DFT results

We ran r2SCAN meta-GGA on W2Cr3Si in R-3m and found that its free-carrier plasma frequency is 3.41 eV, its Fermi-surface rms average of vF is 2.67 ×10⁵ m/s, its resistivity–mean free path product (ρλ) is 12.4 ×10⁻¹⁶ Ω m², its plasma frequency along the direction where it is lowest is 3.05 eV, its ωp,max is 3.57 eV and its ρ0λ along the best axis is 11.7 ×10⁻¹⁶ Ω m².